Simulation summary

Calculations on the dissociation of adsorbed RhF6 into adsorbed RhF5 and F on O-precovered Rh(111) (9.9 O atoms per nm²) (surface cell area 1.01 nm²) with harmonic transition-state theory on optB88-vdW//rev-vdW-DF2 (remark: the same calculation in rev-vdW-DF2 missed its lab check on clean surfaces' barriers; the barrier may be too high, as the path starts above the reactants' lowest state; the layer rearranges into a higher form than its reference, and a lower one may exist; the search may have missed a lower arrangement of the layer; any barrier to entering the layer is left out; no saddle was found on the path; may be too fast, as any rise to the separated fragments isn't counted) yield a base-10 logarithm of the reaction probability per incident gas molecule at 300 °C, if not blocked by the layer of 0.0. With harmonic transition-state theory on RPBE//rev-vdW-DF2, we obtain for the reaction Ru(C2H5)Cp(CO)2* → RuCp(CO)2* + C2H5* on Ru(10-15) precovered with 8.9 CO per nm² (1.69 nm² cell) (remark: the barrier may be far too high, as the path may not begin at the reactant's lowest pose; any barrier to entering the layer is left out; may be too fast, as any rise to the separated fragments isn't counted) a base-10 logarithm of the reaction probability per incident gas molecule at 300 °C, if not blocked by the layer of -31.3. With harmonic transition-state theory on rev-vdW-DF2, we obtain for the reaction Mo((CH3)3CN)2(N(CH3)2)2* → Mo((CH3)3CN)2(CH3NCH2)(N(CH3)2)* + H* on Si-terminated tetragonal MoSi2(112) precovered with 3.6 I per nm² (surface cell area 1.65 nm²) (remark: this method missed its lab check on clean surfaces' barriers; any barrier to entering the layer is left out; may be too fast, as any rise to the separated fragments isn't counted) a base-10 logarithm of the reaction probability per incident gas molecule at 300 °C, if not blocked by the layer of -2.3. With harmonic transition-state theory on rev-vdW-DF2, we obtain for the loss of one H atom from adsorbed CH3CH(CH3)OH to the Ir(111) surface, leaving CH3CH(CH3)O* and H*, at a CH2CHCH2 precoverage of 2.9 per nm² (surface cell area 1.03 nm²) (remark: this method missed its lab check on clean surfaces' barriers; any barrier to entering the layer is left out; may be too fast, as any rise to the separated fragments isn't counted) a base-10 logarithm of the reaction probability per incident gas molecule at 300 °C, if not blocked by the layer of -2.8. Calculations on RhCl(CO)2* dissociation to Rh(CO)2* and Cl* on the Al/Rh-terminated RhAl(110) surface with 15.8 preadsorbed Rh atoms per nm² (surface cell area 1.01 nm²) with harmonic transition-state theory on RPBE//rev-vdW-DF2 (remark: may be too fast, as any rise to the separated fragments isn't counted) yield a log10 of the reactive sticking probability at 300 °C of 0.0. Calculations on HCHO* → CH2* + O* on ethylbenzene-precovered Mo(110) (1.7 molecules/nm²) (1.75 nm² cell, PhEt: ethylbenzene) with harmonic transition-state theory on rev-vdW-DF2 (remark: this method missed its lab check on clean surfaces' barriers; the search may have missed a lower arrangement of the layer; any barrier to entering the layer is left out) yield a base-10 logarithm of the reaction probability per incident gas molecule at 300 °C, if not blocked by the layer of 0.0. With harmonic transition-state theory on RPBE//rev-vdW-DF2, we obtain for Si2Cl6(ads) → SiCl2SiCl3(ads) + Cl(ads) on Si-terminated Mo3Si(110) at an Cl precoverage of 7.4 nm⁻² (surface cell area 1.35 nm²) (remark: the barrier may be too high, as the path starts above the reactants' lowest state; the layer rearranges into a higher form than its reference, and a lower one may exist; may be too fast, as any rise to the separated fragments isn't counted) a base-10 logarithm of the reaction probability per incident gas molecule at 300 °C, if not blocked by the layer of -40.9. Calculations on the reaction Co(acac)2* → Co(CH3C(O)CHC(CH2)O)(acac)* + H* on Co/Si-terminated CoSi(100) precovered with 5.1 CH3 per nm² (1.56 nm² cell, acac: acetylacetonate) with harmonic transition-state theory on optB88-vdW//rev-vdW-DF2 (remark: the same calculation in rev-vdW-DF2 missed its lab check on clean surfaces' barriers; any barrier to entering the layer is left out; may be too fast, as any rise to the separated fragments isn't counted) yield a base-10 logarithm of the reaction probability per incident gas molecule at 300 °C, if not blocked by the layer of -6.4. Calculations on SiH3N(CH3)2* scission to SiH2N(CH3)2* + H* on Si-terminated IrSi (011) (axis convention b < a < c) precovered by 19.1 Ir nm⁻² (surface cell area 1.57 nm²) with harmonic transition-state theory on optB88-vdW//rev-vdW-DF2 (remark: the same calculation in rev-vdW-DF2 missed its lab check on clean surfaces' barriers; the saddle is mainly another motion than the bond's breaking; may be too fast, as any rise to the separated fragments isn't counted) yield a log10 of the reactive sticking probability at 300 °C of 0.0. With harmonic transition-state theory on rev-vdW-DF2, we obtain for hydrogen transfer to the surface (SiH3N(CH3)2* → SiH2N(CH3)2* + H*) on Si-terminated C54-TiSi2(111) with an initial Br adatom density of 8.8 nm⁻² (surface cell area 1.36 nm²) (remark: this method missed its lab check on clean surfaces' barriers; the layer has a lower arrangement that the search missed; the surface itself rearranges; the search may have missed a lower arrangement of the layer; may include a further rebuilding of the surface; the layer is metastable; may be too fast, as any rise to the separated fragments isn't counted) a base-10 logarithm of the reaction probability per incident gas molecule at 300 °C, if not blocked by the layer of -13.0. With harmonic transition-state theory on optB88-vdW//rev-vdW-DF2, we obtain for the reaction Ti(N(CH3)2)2Cl2* → Ti(N(CH3)2)2Cl* + Cl* on Al-terminated γ-TiAl(110) precovered with 7.3 Cl per nm² (surface cell area 1.37 nm²) (remark: the same calculation in rev-vdW-DF2 missed its lab check on clean surfaces' barriers; the layer has a lower arrangement that the search missed; the saddle has no imaginary mode on a rigid slab; the surface itself rearranges; counts from the reactant's rearranged layer; the top may be too high, as its layer is in a higher form than the reactant's; the search may have missed a lower arrangement of the layer; may include a further rebuilding of the surface; the layer is metastable; any barrier to entering the layer is left out; may be too fast, as any rise to the separated fragments isn't counted) a base-10 logarithm of the reaction probability per incident gas molecule at 300 °C, if not blocked by the layer of -7.2. Calculations on the surface reaction SiHCl3(ads) → SiHCl2(ads) + Cl(ads) on NiSi(111) (Ni/Si termination, Ni precoverage 7.8 nm⁻²) (surface cell area 1.16 nm²) with harmonic transition-state theory on optB88-vdW//rev-vdW-DF2 (remark: the same calculation in rev-vdW-DF2 missed its lab check on clean surfaces' barriers; only an estimate, as no saddle converged) yield a log10 of the reactive sticking probability at 300 °C of 0.0. With harmonic transition-state theory on r2SCAN+rVV10//rev-vdW-DF2, we obtain for Pt(CH3)2(CO)2* scission to Pt(CH2)(CH3)(CO)2* + H* on Si-terminated PtSi (011) (axis convention b < a < c) precovered by 17.7 Pt nm⁻² (surface cell area 1.58 nm²) (remark: the same calculation in rev-vdW-DF2 missed its lab check on clean surfaces' barriers; the surface itself rearranges; only an estimate, as no saddle converged; may be too fast, as any rise to the separated fragments isn't counted) a log10 of the reactive sticking probability at 300 °C of 0.0. Calculations on the reaction HI* → H* + I* on Ru/Si-terminated CsCl-type RuSi(110) precovered with 5.1 I per nm² (0.97 nm² cell) with harmonic transition-state theory on rev-vdW-DF2 (remark: this method missed its lab check on clean surfaces' barriers; any barrier to entering the layer is left out) yield a base-10 logarithm of the reaction probability per incident gas molecule at 300 °C, if not blocked by the layer of -0.2. With harmonic transition-state theory on RPBE//rev-vdW-DF2, we obtain for the Co(CO)3(NO)* → Co(CO)2(NO)* + CO* step on Si-terminated CoSi2(111) already holding 2.7 N(CH3)2* per nm² (surface cell area 1.12 nm²) (remark: any barrier to entering the layer is left out; DFT didn't follow the whole path; may be too fast, as any rise to the separated fragments isn't counted) a base-10 logarithm of the reaction probability per incident gas molecule at 300 °C, if not blocked by the layer of -23.4. With harmonic transition-state theory on optB88-vdW//rev-vdW-DF2, we obtain for the reaction WCl6* → WCl5* + Cl* on Si-terminated tetragonal WSi2(112) precovered with 7.2 H per nm² (1.24 nm² cell) (remark: the same calculation in rev-vdW-DF2 missed its lab check on clean surfaces' barriers; the layer rearranges into a higher form than its reference, and a lower one may exist; any barrier to entering the layer is left out; no saddle, and the path may rise further; may be too fast, as any rise to the separated fragments isn't counted) a base-10 logarithm of the reaction probability per incident gas molecule at 300 °C, if not blocked by the layer of 0.0. With harmonic transition-state theory on RPBE//rev-vdW-DF2, we obtain for the reaction Rh(CH2CHCH2)(CO)2* → Rh(CH2CHCH)(CO)2* + H* on Si-terminated MnP-type RhSi(011) (axes b < a < c) precovered with 7.6 Cl per nm² (1.58 nm² cell) (remark: the layer rearranges into a higher form than its reference, and a lower one may exist; the barrier may be too low, as DFT didn't follow the whole path; may be too fast, as any rise to the separated fragments isn't counted) a base-10 logarithm of the reaction probability per incident gas molecule at 300 °C, if not blocked by the layer of -31.0. With harmonic transition-state theory on RPBE//rev-vdW-DF2, we obtain for the reaction CuCl* → Cu* + Cl* on Al-terminated θ-CuAl2(001) precovered with 5.5 Cu per nm² (1.46 nm² cell) (remark: the layer has a lower arrangement that the search missed; the surface itself rearranges; the layer rearranges into a lower form than its reference; a lower path, on which other bonds change too, may exist) a log10 of the reactive sticking probability at 300 °C of 0.0. Calculations on the splitting of adsorbed SiHI3 into adsorbed SiI3 and one hydrogen adatom on the silicon-terminated (210) face of HfSi (axis lengths b < c < a) with harmonic transition-state theory on optB88-vdW//rev-vdW-DF2 (remark: the same calculation in rev-vdW-DF2 missed its lab check on barriers; it probably has a faster way to split; only an estimate, as no saddle converged; further bonds break past the saddle) yield a log10 of the reactive sticking probability at 300 °C of 0.0. Calculations on dissociation of adsorbed SiHCl3 into adsorbed SiCl3 and adsorbed H on Ni-terminated δ-Ni2Si(100), axes ordered b < a < c, at a CO precoverage of 5.7 nm⁻² (surface cell area 1.05 nm²) with harmonic transition-state theory on RPBE//rev-vdW-DF2 (remark: the layer rearranges into a higher form than its reference, and a lower one may exist; may be too fast, as any rise to the separated fragments isn't counted) yield a base-10 logarithm of the reaction probability per incident gas molecule at 300 °C, if not blocked by the layer of -11.4. With harmonic transition-state theory on RPBE//rev-vdW-DF2, we obtain for the reaction SiH3CH3* → CH3* + SiH3* on Si-terminated NbSi2(10-12) precovered with 7.8 CH3 per nm² (surface cell area 1.53 nm²) (remark: the barrier may be far too high, as the path may not begin at the reactant's lowest pose; the surface itself rearranges; the layer rearranges into a higher form than its reference, and a lower one may exist; may include a further rebuilding of the surface; only an estimate, as no saddle converged) a base-10 logarithm of the reaction probability per incident gas molecule at 300 °C, if not blocked by the layer of -26.5.